Calculated properties

GGA-PBEsol run on monoclinic Ga2Al5As5Sb2 in Cm, beryllium substituting for aluminum (Be_Al) (site 1 of 5), 1-in-15 replacement (remark: doubtful) finished: substitution energy = 0.62 eV
GGA-PBE run on orthorhombic Ga2AlN3 (010) surface in Imm2, 4.8 Å thin film finished: ionization energy = 5.35 eV
r²SCAN run on monoclinic ordered In0.4Ga0.2Al0.4Sb in Cm, germanium substituting for aluminum (Ge_Al) (site 1 of 2), 1-in-6 replacement (remark: doubtful: it includes the strain energy of another functional's geometry) finished: substitution energy = 1.15 eV
GGA-PBE run on vanadium diboride, (11-20)-oriented film, around 8 angstroms thick, outermost vanadium swapped out for tantalum finished: work function = 4.56 eV
GGA-PBE run on monoclinic Ti3Te4 (001) surface in C2/m, 12.4 Å thin film finished: surface energy = 0.83 J/m²
HSE06@PBE run on trigonal Zn3SSe2 (11-20) surface in P3m1, 6.0 Å thin film finished: computed band gap = 3.05 eV
r²SCAN run on rhombohedral CdZn2O3 in R3 finished: electron effective mass = 0.13 electron masses
GGA-PBE run on orthorhombic TiPtNiAl3 (010) surface in Amm2, 3.9 Å thin film finished: work function = 3.96 eV
PET-OMat-S (machine-learned potential) run on monoclinic ordered Cd0.25Zn0.75Se0.5Te0.5 in Pm, indium substituting for zinc (In_Zn) (site 3 of 3), 1-in-12 replacement finished: substitution energy = 0.73 eV
MACE-MPA-0 (machine-learned potential) run on hexagonal GST-124 (10-11) surface in R-3m, 11.2 Å thin film finished: surface energy = 0.16 J/m²
MACE-MPA-0 (machine-learned potential) run on CoNiAs2 in P-3m1, (11-20) surface, 5.4 Å film finished: surface energy = 1.10 J/m²
GGA-PBEsol run on monoclinic Li2Ga2AlSn in Cm finished: volume = 19.2 Å³ per atom
GGA-PBE run on Ta2Si in Fm-3m, B substituting for Si, 1 in 8 finished: density of states within about 0.4 eV of the Fermi level = 0.620 states/eV per atom
r2SCAN+D3(BJ) run on trigonal ordered In0.5Ga0.5Se in P3m1, zinc substituting for gallium (Zn_Ga) (site 1 of 2), 1-in-8 replacement (remark: doubtful: the moment doesn't fit the electron count, so bands are partly filled on this k-mesh) finished: net spin moment of the cell = 0.556 μB, largest spin moment on one atom = 0.036 μB
r²SCAN run on NiPSe2S, two-dimensional (2D) nanosheet (remark: not the ground state) finished: electron affinity = 4.74 eV
SCAN run on rhombohedral NaLaTe2 (10-10) surface in R-3m, 7.9 Å thin film finished: ionization energy = 5.47 eV
TPSS run on tetragonal Ca2CrMoO8 in I-4m2 (remark: doubtful) finished: volume = 14.7 Å³ per atom
LDA run on tetragonal nickel cobalt sulphide in I41/amd finished: density of states within about 0.4 eV of the Fermi level = 0.532 states/eV per atom
WC run on rhombohedral AlInS3 in R3c finished: hole mass (harmonic mean over directions) = 0.656 m_e, shear modulus (Hill average) = 39.40 GPa, Young's modulus (Hill average) = 102.7 GPa, highest zone-centre vibration of the computed cell = 375.2 cm⁻¹, energy of mixing from Al2S3 and In2S3 in the R-3c structure = 20.45 meV/atom, Poisson's ratio (Hill average) = 0.304
LDA run on monoclinic ordered In0.25Al0.75P0.25As0.75 in Cm, cadmium substituting for indium (Cd_In), 1-in-4 replacement (remark: doubtful: it includes the strain energy of another functional's geometry) finished: substitution energy = 1.04 eV
EAM (force field) run on trigonal NiCuAl in P3m1 (remark: doubtful: it relaxed to a cell whose proportions differ from the given one's by over 8%) finished: lowest optical phonon at the zone centre (negative if imaginary) = 83.75 cm⁻¹
r²SCAN run on tetragonal ThRu2Ge2 in I4/mmm, neutral ruthenium-on-thorium antisite defect (Ru_Th), calculated in a cell of 25 atoms finished: density of states within about 0.4 eV of the Fermi level = 0.468 states/eV per atom
PET-OMAD-S (machine-learned potential) run on rhombohedral MgAl in R-3m finished: volume = 18.9 Å³ per atom
LDA run on HfZrC2 in P4/mmm, (110) surface, 4.6 Å film finished: work function = 3.14 eV
GGA-PBE run on stishovite (silicon(IV) oxide) in P42/mnm (remark: doubtful: it includes the strain energy of another functional's geometry) finished: formation energy = -2.52 eV per atom; vs measured: formation enthalpy = -874.4 kJ/mol (stishovite, 298 K)
GGA-PBEsol run on monoclinic ordered NiGe0.5Si0.5 in P21 finished: shortest distance between two atoms = 2.335 Å
optB88-vdW run on triclinic W2MoS6 in P1 (remark: doubtful: the k-points may have missed a band edge, or a crossing of bands) finished: computed widest gap near the Fermi level = 0.936 eV, computed gap between filled and empty levels = 0.936 eV
GGA-PBEsol run on tetragonal ordered Ta0.5Nb0.5Te4 (100) surface in P422, 6.5 Å thin film finished: work function = 4.63 eV
WC run on orthorhombic ordered CuIn0.5Al0.5O2 in Pnnm, neutral indium vacancy (V_In), 32-site supercell, all Δμ = 0 relative to the elemental phases (remark: doubtful: it includes the strain energy of another functional's geometry) finished: formation energy = 5.97 eV
GGA-PBEsol run on hexagonal TiWGe in P-62m finished: density of states within about 0.2 eV of the Fermi level = 0.884 states/eV per atom, shear modulus (Hill average) = 73.89 GPa, Young's modulus (Hill average) = 197.7 GPa, elastic constant C11 = 312.6 GPa, elastic constant C12 = 186.1 GPa, elastic constant C13 = 145.5 GPa
LDA run on hexagonal TaWS4 in P-6m2, neutral tungsten vacancy (V_W), calculated in a cell of 24 atoms finished: density of states within about 0.4 eV of the Fermi level = 0.641 states/eV per atom
GGA-PBEsol run on orthorhombic ordered Hf0.5Ti0.5Si (100) surface in Pmn21, 7.4 Å thin film finished: mean distance to the nearest neighbour = 2.479 Å, distance between the film's outermost nuclei = 5.708 Å, shortest distance between two atoms = 2.374 Å